Computed values

Calculations on LaY2Pd9 [R-3m] with r2SCAN meta-GGA yield a bandwidth of hyperbolic dispersion of 0.00 eV and an avg. Im ε_inter for λ from 800 to 2500 nm of 36.
With r2SCAN meta-GGA, we obtain for MgZn₄ [Cmcm] a bandwidth of hyperbolic dispersion of 0.00 eV and an avg. Im ε_inter for λ from 800 to 2500 nm of 91.